Computed values

Within r2SCAN+rVV10, the reaction MoOCl4 → MoOCl3* + Cl* at a full inhibitor layer of trimethoxy(propyl)silane (bound by Si(nPr)(OMe)3 → SiC5H13O2* + CH2O* + ½ H2; 2.0 per nm²) on Mo(110) (clean surface) (cell footprint 1.54 nm²) (remark: not checked against measurements; the inhibitors move aside, over an unknown barrier) is found to have an energy change of reaction from isolated reactants to adsorbed products of -4.11 eV. Within RPBE//rev-vdW-DF2, the decomposition of surface-bound CH₂CO to surface-bound CH₂C and oxygen adatom on Ir(211) (remark: not checked against measurements) is found to have a ΔE of reaction with adsorbates at infinite separation of -0.34 eV. the reaction CH3CH(C)NCHCNCCH2* + O* → CH3CH(C)NCHCNCCH* + OH* on Ni(111) was studied in rev-vdW-DF2 (remark: not checked against measurements), where its ΔE of reaction with adsorbates at infinite separation equals 0.10 eV. Within rev-vdW-DF2, the H-elimination step cyclo[CH₂CH₂CH₂CH₂CH₂CH]* → cyclo[CH₂CH₂CH₂CH₂CHCH]* + H* on an Ru(0001) slab (remark: not checked against measurements) is found to have a ΔE of reaction with adsorbates at infinite separation of -0.46 eV. The reaction Hf(NMe2)4 → HfC8H24N4(H)* (in which the surface's O-H bond parts, with what it took from the surface in brackets; Hf(NMe2)4 = tetrakis(dimethylamido)hafnium) at a full inhibitor layer of methanethiol (bound by MeSH + OH* → CH3S* + H2O; 3.3 per nm²), less one molecule per cell, on amorphous HfO2 with 6.7 OH per nm² (1.19 nm² cell) was studied in HSE06-D3(BJ)//r2SCAN+rVV10 (remark: not checked against measurements; one patch of a glass that a learned potential made), where its energy change of reaction from isolated reactants to adsorbed products equals -2.02 eV. the reaction Si2H6* → 2 SiH3* on Si-terminated tetragonal MoSi2(112) precovered with 12.1 O per nm² (1.24 nm² of surface per periodic cell) was studied in optB88-vdW//rev-vdW-DF2 (remark: not checked against measurements; the surface itself rearranges; the layer has a lower arrangement that the search missed; may include a further rebuilding of the surface), where its ΔE of reaction with adsorbates at infinite separation equals 0.55 eV. MoOBr₄* dissociation to MoBr₄* and O* on the Mo/N termination of β-Mo₂N(001) was studied in optB88-vdW//rev-vdW-DF2 (remark: this method puts whole depositions too far uphill), where its ΔE of reaction with adsorbates at infinite separation equals -0.48 eV. Within HSE06-D3(BJ)//r2SCAN+rVV10, the reaction H* + H* → H2(g) (recombinative desorption) at the two atoms of one dimer (Si-H and Ge-H) on Si(001)-(2×1)-H surface (cell cross-section 2.36 nm² parallel to the surface) (remark: not checked against measurements; other bonds change too; the surface rearranged as it relaxed) is found to have an energy change of reaction, final state = separated products of 1.83 eV, an energy of reaction to the adsorbed products (desorption not included) of 1.74 eV and an E_des of the gaseous product of 0.09 eV. the reaction Sc(acac)* → Sc* + acac* on Al/Sc-terminated Al3Sc(111) (acac: acetylacetonate) was studied in rev-vdW-DF2 (remark: this method puts whole depositions too far uphill), where its ΔE of reaction with adsorbates at infinite separation equals 1.34 eV. The reaction pyridine → C5H5N(H)* (in which the surface's O-H bond parts, with what it took from the surface in brackets) on model native oxide of Mo: a-MoO₃, 4.1 OH nm⁻² (cell footprint 1.46 nm²) was studied in HSE06-D3(BJ)//r2SCAN+rVV10 (remark: not checked against measurements; one patch of a glass that a learned potential made; other bonds change too), where its energy change of reaction from isolated reactants to adsorbed products equals -1.76 eV. The reaction PCl3 → PCl2* + Cl* on H-capped silicon (100)-(2×1) surface, one H on each atom of the dimers (cell footprint 1.18 nm²) was studied in ωB97M-V//r2SCAN+rVV10 (remark: not checked against measurements), where its reaction energy to the adsorbed products relative to the separated reactants (annealed surface) equals -1.11 eV. Within RPBE//rev-vdW-DF2, the reaction cyclo[C(CF3)CHC(CF3)OSiO]* → SiOC(CF3)(CHC(CF3)(O))* on Rh(111) (remark: not checked against measurements) is found to have a ΔE of reaction with adsorbates at infinite separation of 0.41 eV. the reaction cyclo[CH(SiH)CHCHCHCH]* → (Cp)* + SiH* on Sc/Si-terminated ScSi(010) (axes c < a < b) was studied in optB88-vdW//rev-vdW-DF2 (remark: not checked against measurements; the program warned about an electronic state), where its ΔE of reaction with adsorbates at infinite separation equals -1.35 eV. Within HSE06-D3(BJ)//r2SCAN+rVV10 with a ωB97M-V cluster correction, the etch step (*O)3Zr(OH) + HF(g) → (*O)3ZrF + H2O(g) (HF replacing OH; Zr in place of the reacting Si atom) on α-cristobalite SiO₂(101) slab terminated by 4.9 single Si–OH groups per nm² of surface (computational cell spanning 1.63 nm² in the surface plane) (remark: not checked against measurements) is found to have an energy of reaction for infinitely separated reactants and products of -0.53 eV, a relative energy of the adsorbed product state (separated reactants = 0) of -1.21 eV and a desorption energy of the gas-phase product of 0.68 eV. Within rev-vdW-DF2//r2SCAN+rVV10, the reaction N-H* + Ru(cymene)(chd) → N-Ru(cymene)(chd·H)* (Ru(cymene)(chd) = (1,3-cyclohexadiene)(p-cymene)ruthenium) at a full inhibitor layer of acetylacetone (enol) (bound by Hacac + NH2* → C5H7O2* + NH3; 3.4 per nm²), less one molecule per cell, on amorphous Si₃N₄, surface groups: 4.3 NH₂/nm² + 4.3 NH/nm² (cell footprint 1.16 nm²) (remark: not checked against measurements; a spectator ligand has slipped on or left its metal; its edge-sharing tetrahedra may be unusually reactive; one patch of a glass that a learned potential made; other bonds change too; the slab has a lower form) is found to have an energy change of reaction from isolated reactants to adsorbed products of 0.95 eV. The reaction MoO2Cl2 → MoO2Cl* + Cl* at a full inhibitor layer of butanal (bound by butanal → C4H7O* + ½ H2; 4.0 per nm²), less one molecule per cell, on W(110) (clean surface) (cell footprint 1.48 nm²) was studied in r2SCAN+rVV10 (remark: not checked against measurements), where its energy change of reaction from isolated reactants to adsorbed products equals -4.23 eV. the reaction CH3F* → CH3* + F* on Al-terminated Al3Ta(110) was studied in r2SCAN+rVV10//rev-vdW-DF2 (remark: not checked against measurements), where its ΔE of reaction with adsorbates at infinite separation equals -2.22 eV. Within optB88-vdW//r2SCAN+rVV10, the reaction Ru(dmbd)(CO)3 → Ru(dmbd)(CO)2* + CO (Ru(dmbd)(CO)3 = tricarbonyl(2,3-dimethylbutadiene)ruthenium) on AlN(0001), with NH2 on three in four of the top Al atoms and NH3 on the rest (1.00 nm² cell) (remark: not checked against measurements; the polar slab has an unscreened field) is found to have an energy change of reaction from isolated reactants to adsorbed products of 0.45 eV, a reaction energy including product desorption, relative to the separated reactants of 0.72 eV, a reaction energy from the separated reactants to the separated products, with the surface annealed of 0.50 eV and a product desorption energy of 0.28 eV. The reaction C4H10O3P* + H2O → BuPO3H2 + OH* at a full inhibitor layer of butylphosphonic acid (bound by BuPO3H2 + OH* → PC4H10O3* + H2O; 4.7 per nm²) on amorphous Ta2O5 with 4.7 OH per nm² (1.27 nm² cell) was studied in optB88-vdW//r2SCAN+rVV10 (remark: r2SCAN+rVV10 missed its lab check on layers' densities and losses; one patch of a glass that a learned potential made; the reference surface relaxed to a lower form; the slab has a lower form), where its energy change of reaction from isolated reactants to adsorbed products equals -0.33 eV, its reaction energy including product desorption, relative to the separated reactants equals 1.47 eV and its product desorption energy equals 1.81 eV. Within RPBE//rev-vdW-DF2, the breakup of surface-bound SiFI₂ into surface-bound SiI₂ and F fragments on (021)-oriented, Si-terminated C49 TiSi₂ (crystal axes chosen so that a < c < b) (remark: not checked against measurements; an adsorbate has partly split) is found to have a ΔE of reaction with adsorbates at infinite separation of 0.06 eV. the reaction Rh(acac)(CO)* → Rh(acac)* + CO* on Al/Rh-terminated RhAl(110) (acac: acetylacetonate) was studied in optB88-vdW//rev-vdW-DF2 (remark: this method puts whole depositions too far uphill), where its ΔE of reaction with adsorbates at infinite separation equals 0.15 eV. Within ωB97M-V//r2SCAN+rVV10, the reaction [C2H5O]* + HfCl4 → Cl* + [C2H5O]HfCl3 at a full inhibitor layer of ethanol (bound by EtOH + OH* → C2H5O* + H2O; 5.4 per nm²), less one molecule per cell, on OH-terminated amorphous Al₂O₃ (7.2 OH nm⁻²) (cell footprint 1.11 nm²) (remark: not checked against measurements; one patch of a glass that a learned potential made; the slab has a lower form) is found to have a reaction energy including product desorption, relative to the separated reactants of 0.19 eV. the reaction Ti(CH2)(CH3)Cp2* → Ti(CH3)Cp2* + CH2* on Al-terminated Al3Ti(110) was studied in RPBE//rev-vdW-DF2 (remark: this method puts whole depositions too far uphill), where its ΔE of reaction with adsorbates at infinite separation equals 0.10 eV. Within r2SCAN+rVV10//rev-vdW-DF2, breakdown of CH₂N(CH₂)NH₂ already adsorbed on copper (111) into CH₂NCH₂* and NH₂* (remark: not checked against measurements) is found to have a ΔE of reaction with adsorbates at infinite separation of -1.02 eV. the reaction HCHO* → HCO* + H* on Al-terminated θ-CuAl2(001) was studied in RPBE//rev-vdW-DF2 (remark: not checked against measurements), where its ΔE of reaction with adsorbates at infinite separation equals 0.61 eV. Within r2SCAN+rVV10//rev-vdW-DF2, the surface dissociation step AlH(CH₃)Cl* + * → AlH(CH₃)* + Cl* on Al/Ir-terminated IrAl(110) (remark: this method puts whole depositions too far uphill; a bond is so stretched that an adsorbate may be little more than its pieces) is found to have a ΔE of reaction with adsorbates at infinite separation of 0.16 eV. Within PBE0-D3(BJ) on r2SCAN+rVV10 geometries, the reaction Si-CH3 + H2 → Si-H + CH4 of one molecule with one Si-CH3 bond in carbon-doped oxide (SiCOH) with one CH3 for every three Si (amorphous Si₃₀C₁₀O₅₅H₃₀ model) (single typical site: bond length 1.83 Å, Si under attack with 3 O and 1 C neighbors, departing C with 3 H and 1 Si neighbors and angles to the bond of 109°, 111° and 113°) (remark: the same calculation in r2SCAN+rVV10 missed its lab check on reaction energies; the glass is a bond-switching model) is found to have an energy of reaction (referenced to the free gas and pristine glass, with the byproduct desorbed to the gas phase, negative when favorable) of -0.02 eV. the reaction BH2OC(CH3)(CHC(CH3)(O))* → BHOC(CH3)(CHC(CH3)(O))* + H* on Co(0001) was studied in RPBE//rev-vdW-DF2 (remark: not checked against measurements), where its ΔE of reaction with adsorbates at infinite separation equals -0.35 eV. AlFI* -> AlF* + I* on γ-TiAl(110) with Al termination was studied in RPBE//rev-vdW-DF2 (remark: this method puts whole depositions too far uphill), where its ΔE of reaction with adsorbates at infinite separation equals 0.25 eV. Within RPBE//rev-vdW-DF2, bond scission in Ta(NH)Cl₄* to give TaCl₄* and NH* on the N-terminated ε-TaN(101̄1) slab (remark: this method puts whole depositions too far uphill; a bond is so stretched that an adsorbate may be little more than its pieces) is found to have a ΔE of reaction with adsorbates at infinite separation of -0.59 eV. The reaction O-[C4H12NSi]* + HfCl4 → O-HfCl3* + [C4H12NSi]Cl* at a full inhibitor layer of bis(dimethylamino)dimethylsilane (bound by SiMe2(NMe2)2 + H* → SiC4H12N* + C2H7N; 2.0 per nm²), less one molecule per cell, on OH-terminated amorphous TiO₂ (4.1 OH nm⁻²) (cell footprint 1.46 nm²) was studied in r2SCAN+rVV10 (remark: not checked against measurements; one patch of a glass that a learned potential made), where its energy change of reaction from isolated reactants to adsorbed products equals -0.85 eV. Within r2SCAN+rVV10//rev-vdW-DF2, the reaction Ti(NH)Br3* → Ti(NH)Br2* + Br* on N/Ti-terminated TiN(100) (remark: this method puts whole depositions too far uphill) is found to have a ΔE of reaction with adsorbates at infinite separation of 0.49 eV.